At the DFT (r2SCAN) level, HfMoS3Te [P3m1] (+1.6% biaxial strain in the (0001) plane, other dimensions held) shows a density of states within about 0.2 eV of the Fermi energy of 0.321 states/eV per atom.
At the BEEF-vdW level, SnGeSi [C2/m, no. 12] (-2.4% (100) biaxial strain) shows a density of states within about 0.2 eV of the Fermi energy of 0.040 states/eV per atom, a total energy per atom referenced to zero strain of 12.44 meV/atom and an average in-plane stress (σ_xx + σ_yy)/2 (tensile > 0) of -3.146 GPa.
According to DFT (PBEsol), ZnLa2Ca [P4/mmm, no. 123] (+0.8% (100) biaxial strain) has a density of states within about 0.2 eV of the Fermi energy of 1.153 states/eV per atom, a ⟨v_F⟩ of 2.444 10⁵ m/s, a total energy per atom referenced to zero strain of 0.554 meV/atom and an average in-plane stress (σ_xx + σ_yy)/2 (tensile > 0) of 0.306 GPa.
According to DFT (r2SCAN), RuNb2Ti [F-43m, no. 216] (at 9 GPa) has a density of states within about 0.2 eV of the Fermi energy of 0.907 states/eV per atom and a ⟨v_F⟩ of 4.638 10⁵ m/s.
According to DFT (PBEsol), Sn2Pd2Sr [I4/mmm, no. 139] has a density of states within about 0.2 eV of the Fermi energy of 0.542 states/eV per atom, a ħω_p (directional average) of 5.407 eV, a ħω_p,ab of 5.308 eV, an unscreened plasma frequency along c of 5.600 eV, an orientation-averaged ρλ product of 12.19 10⁻¹⁶ Ω m² and a (ρλ)_ab of 11.93 10⁻¹⁶ Ω m².
At the SOGGA level, Zr2HfO [Cmmm, no. 65] (with the lattice vectors of HfTi2O) shows a density of states within about 0.2 eV of the Fermi energy of 0.393 states/eV per atom, a ⟨v_F⟩ of 5.308 10⁵ m/s, a ħω_p (directional average) of 4.929 eV and an orientation-averaged ρλ product of 12.32 10⁻¹⁶ Ω m².
According to DFT (r2SCAN), D022 TaPt3 [I4/mmm] (on the lattice of VPt3) has a density of states within about 0.2 eV of the Fermi energy of 0.345 states/eV per atom and a ⟨v_F⟩ of 5.898 10⁵ m/s.
At the LDA (VWN) level, Fe2LuSi2 [I4/mmm, no. 139] shows a density of states within about 0.2 eV of the Fermi energy of 0.955 states/eV per atom.
At the optB88-vdW level, AlMoSi [Fdd2, no. 43] shows a density of states within about 0.2 eV of the Fermi energy of 0.606 states/eV per atom.
According to DFT (PBEsol), Zr2AgAl [P4/mmm] has a density of states within about 0.2 eV of the Fermi energy of 0.790 states/eV per atom, a ⟨v_F⟩ of 3.658 10⁵ m/s, an arithmetic mean of the Voigt and Reuss shear moduli of 50.13 GPa, a Hill Young's modulus E_H of 131.2 GPa, a second-order elastic constant C11 of 150.2 GPa and a second-order elastic constant C12 of 88.64 GPa.
According to DFT (r2SCAN), VFePtPd [I-4m2] (remark: doubtful) has a density of states within about 0.2 eV of the Fermi energy of 0.678 states/eV per atom, a ⟨v_F⟩ of 2.858 10⁵ m/s, an electron spin polarization in an energy window around E_F of -61.97 % and a max. atomic spin moment m_s of 3.120 μB.
At the HISS level, GaZr3 [Pm-3m, no. 221] shows a density of states within about 0.2 eV of the Fermi energy of 0.577 states/eV per atom and a ⟨v_F⟩ of 4.267 10⁵ m/s.
According to DFT (r2SCAN), Mo2CuNi [Pmm2] (on the lattice of Mo2IrNi) has a density of states within about 0.2 eV of the Fermi energy of 0.771 states/eV per atom, a ⟨v_F⟩ of 3.187 10⁵ m/s, a ħω_p (directional average) of 4.609 eV and an orientation-averaged ρλ product of 10.71 10⁻¹⁶ Ω m².
According to DFT (PBEsol), Pd2V [Cmcm, no. 63] (with the lattice vectors of VCu2) has a density of states within about 0.2 eV of the Fermi energy of 0.881 states/eV per atom.
According to N12, CaIr2SiPb [I4mm, no. 107] has a density of states within about 0.2 eV of the Fermi energy of 0.336 states/eV per atom.
According to DFT (r2SCAN), Pt2Mo-type Ni2Mo [Immm, no. 71] (-3% (001) biaxial strain) has a density of states within about 0.2 eV of the Fermi energy of 0.627 states/eV per atom, a ⟨v_F⟩ of 4.070 10⁵ m/s, a total energy per atom referenced to zero strain of 31.76 meV/atom and an average in-plane stress (σ_xx + σ_yy)/2 (tensile > 0) of -14.29 GPa.
According to DFT (LDA), PdV2AsS4 [P-3m1, no. 164] has a density of states within about 0.2 eV of the Fermi energy of 0.497 states/eV per atom.
According to DFT (PBEsol), PdNiVTi5 [Pmm2, no. 25] (+3% (100) biaxial strain) has a density of states within about 0.2 eV of the Fermi energy of 1.180 states/eV per atom, a total energy per atom referenced to zero strain of 22.05 meV/atom and an average in-plane stress (σ_xx + σ_yy)/2 (tensile > 0) of 7.506 GPa.
According to DFT (PBEsol), Sr2LuWO6 [C2/m] (+2.25% shear strain between [100] and [010]) has a density of states within about 0.2 eV of the Fermi energy of 0.332 states/eV per atom, a total energy per atom referenced to zero strain of 0.999 meV/atom and a shear stress of 1.104 GPa.
According to DFT (r2SCAN), RhTa [P4/mmm, no. 123] has a density of states within about 0.2 eV of the Fermi energy of 0.728 states/eV per atom, a ⟨v_F⟩ of 6.363 10⁵ m/s, a ħω_p (directional average) of 7.464 eV, a ħω_p,ab of 7.398 eV, an unscreened plasma frequency along c of 7.593 eV and an orientation-averaged ρλ product of 6.330 10⁻¹⁶ Ω m².
At the rev-vdW-DF2 level, AuNb7 [P4/mmm, no. 123] (at 4 GPa) shows a density of states within about 0.2 eV of the Fermi energy of 0.900 states/eV per atom.
According to TPSS, Rh2BaP2 [I4/mmm, no. 139] has a density of states within about 0.2 eV of the Fermi energy of 0.621 states/eV per atom.
According to AM05+U, Ir3BaB2 [P6/mmm, no. 191] has a density of states within about 0.2 eV of the Fermi energy of 0.201 states/eV per atom.
According to vdW-DF3-opt1, ordered Sn0.4Si0.2Ge0.4 [R3m, no. 160] (at 2 GPa) has a density of states within about 0.2 eV of the Fermi energy of 0.106 states/eV per atom.
According to DFT (PBEsol), Cr3B4 [Immm] has a density of states within about 0.2 eV of the Fermi energy of 0.643 states/eV per atom.
At the HSE12s level, Ga2Pt4YCa [P-6m2, no. 187] shows a density of states within about 0.2 eV of the Fermi energy of 0.418 states/eV per atom.
As measured, unstrained LaFeO3 (Pnma) has an ordered moment of 4.6 μB (for Fe). According to DFT (PBEsol), rhombohedral lanthanum ferrite [R-3c, no. 167] (+1.2% (0001) biaxial strain) has a density of states within about 0.2 eV of the Fermi energy of 0.533 states/eV per atom, an electron spin polarization in an energy window around E_F of -65.28 % and a max. atomic spin moment m_s of 2.581 μB.
According to vdW-DF3-opt1, HfAgGa2 [P4/mmm] has a density of states within about 0.2 eV of the Fermi energy of 0.327 states/eV per atom.
According to BEEF-vdW, Al3CuRu2 [Pm, no. 6] (with the lattice vectors of Ag2CuAl3) has a density of states within about 0.2 eV of the Fermi energy of 0.841 states/eV per atom.
According to DFT (PBEsol), ZnCuHf [P-6m2, no. 187] has a density of states within about 0.2 eV of the Fermi energy of 0.668 states/eV per atom, a ⟨v_F⟩ of 4.622 10⁵ m/s, a ħω_p (directional average) of 5.360 eV, a ħω_p,ab of 4.189 eV, an unscreened plasma frequency along c of 7.149 eV and an orientation-averaged ρλ product of 8.910 10⁻¹⁶ Ω m².
At the hybrid DFT (HSE06) level, NbMo4Pt2Rh [P-4m2] shows a density of states within about 0.2 eV of the Fermi energy of 0.342 states/eV per atom.
According to GFN1-xTB (tight binding), Ti2S [P63/mmc] has a density of states within about 0.2 eV of the Fermi energy of 2.934 states/eV per atom.